DFT results

compound; space group; system; theory; remark; result; lab value
Ga4AlAs3Sb2; Imm2; +1.5% (100) biaxial strain; r2SCAN meta-GGA; -; "energy relative to the unstrained cell 4.726 meV/atom; mean in-plane stress, positive in tension 2.048 GPa"; -
La2Pd4GeSb3; P-4m2; -; SevenNet-0 (machine-learned potential); -; formation energy -0.90 eV per atom; -
BaPdNiAl5; Imm2; -; PET-OMat-S (machine-learned potential); -; formation energy -0.51 eV per atom; -
Pb2CdS3; I4/mmm; +1% (110) biaxial strain; SevenNet-0 (machine-learned potential); -; "energy relative to the unstrained cell 1.395 meV/atom; mean in-plane stress, positive in tension 0.841 GPa"; -
Sr2LaTaO6; R-3; constrained to the Ba2LaTaO6 lattice; DFT (PBEsol); -; bulk modulus 99 GPa; -
CaIrFeGe2; I-4m2; -; MS-B86bl; doubtful; formation energy -0.48 eV per atom; -
TiNiSi3; Cmmm; -; r2SCAN meta-GGA; -; volume 14.1 Å³ per atom; -
C4H4S2; P21; -; r2SCAN+D3(BJ)-ATM; doubtful; electron effective mass 5.12 electron masses; -
Zn2MoO4; C2/c; +2.4% strain along [010], no Poisson relaxation; DFT (PBEsol); -; computed band gap 0.67 eV; -
Y2Mo2O7; Fd-3m; at 5 GPa; TM; -; computed band gap 0.00 eV; -
C3H5N3O8; Cmc21; -; HSE06+D3(BJ); -; formation energy -0.27 eV per atom; -
SrAuPb2Ge; I4mm; -; BEEF-vdW; -; density of states within about 0.2 eV of the Fermi level 0.543 states/eV per atom; -
K4NaLiB2P4; Cm; -; SCAN; doubtful; electron effective mass 0.97 electron masses; -
cobalt distannide; I4/mcm; -0.8% (100) biaxial strain; WC; -; density of states within about 0.2 eV of the Fermi level 0.498 states/eV per atom; -
InAl3As4; I4/mmm; -; DFT (PBEsol); -; volume 19.4 Å³ per atom; -
Lu4FeCd3; P4/mmm; -; PET-OMat-S (machine-learned potential); doubtful: it relaxed to a cell whose proportions differ from the given one's by over 8%; bulk modulus 58 GPa; -
Pb2Zn4SSe5; P3m1; -; HSE06 hybrid DFT; -; volume 26.8 Å³ per atom; -
Lu2RuIr; Fm-3m; -; DFT (PBEsol); doubtful: differences from other cells or methods may come from unequal k-meshes, smearings or other settings; "shear modulus (Hill average) 71.86 GPa; Young's modulus (Hill average) 186.6 GPa; elastic constant C11 254.9 GPa; elastic constant C12 103.6 GPa; elastic constant C44 69.42 GPa"; -
Ge2N2O; Cmc21; -1.5% uniaxial strain along [100]; PET-MAD-S 1.6 (machine-learned potential); -; "energy relative to the unstrained cell 1.592 meV/atom; uniaxial stress, positive in tension -2.466 GPa"; -
Bi2Sb2SeTe5; Cm; +3% shear deformation between [100] and [010]; rev-vdW-DF2; doubtful: the gap is so narrow that the bands may be crossed or inverted; computed band gap 0.12 eV; -
Ga5P2AsSb2; I-4m2; -3% biaxial strain in the (001) plane; r2SCAN meta-GGA; -; "hole mass (harmonic mean over directions) 0.139 m_e; energy relative to the unstrained cell 17.23 meV/atom; mean in-plane stress, positive in tension -3.933 GPa"; -
C6H9N5Pd; P-1; at 2 GPa; rVV10; doubtful; hole mass (harmonic mean over directions) 2.896 m_e; -
Zn5CdGeO8; Immm; -; r2SCAN meta-GGA; -; "onset of strong absorption (10 per μm) 3.665 eV; reflectance at 589 nm 13.20 %; refractive index at 589 nm 2.141; extinction coefficient at 589 nm 0.007; refractive index at 193 nm 2.062; extinction coefficient at 193 nm 0.719"; -
Bi2Sb2Se3Te3; R3m; R3m order with 20% unlike pairs; AK13; -; computed band gap 0.65 eV; -
α-SnO; P4/nmm; -1.2% uniaxial strain along [110]; LDA+SOC; -; computed band gap 0.00 eV; unstrained SnO (P4/nmm): band gap 0.7 eV
simple cubic barium bismuth oxide; -; at 3 GPa; HSE06 hybrid DFT; -; computed band gap 0.00 eV; -
AuCu3-type PuAl3; -; -; TM; -; magnetic moment 0.00 μB per atom; -
NbCo2Sn; Fm-3m; -; HSE06 hybrid DFT; doubtful: it includes the strain energy of another functional's geometry; formation energy -0.30 eV per atom; -
Zr3AlC; Pm-3m; +1% biaxial strain in the (001) plane; r2SCAN meta-GGA; -; computed band gap 0.00 eV; -
Li3AgLu4Te8; P-3m1; -; DFT (PBEsol); -; "onset of strong absorption (10 per μm) 1.687 eV; reflectance at 589 nm 41.73 %; refractive index at 589 nm 4.091; extinction coefficient at 589 nm 1.472; refractive index at 193 nm 1.593; extinction coefficient at 193 nm 2.276"; -
shandite-type Ni3In2Se2; -; -; PET-OMat-S (machine-learned potential); -; formation energy -0.33 eV per atom; -
strontium sulphide; Pm-3m; at 3 GPa; SOGGA11-X; -; computed smallest direct gap 4.591 eV; SrS (phase not stated) at ambient pressure: smallest direct gap 4.83 eV (2 K, at X)